| crystal | symmetry | case | method | result |
|---|---|---|---|---|
| V2MoB6 | P6/mmm | neutral Mo vacancy, 54-atom cell, from the pure elements | r2SCAN+SOC | formation energy 0.33 eV |
| BaIrGa2 | P63/mmc | - | MS1 | density of states within about 0.4 eV of the Fermi level 0.650 states/eV per atom |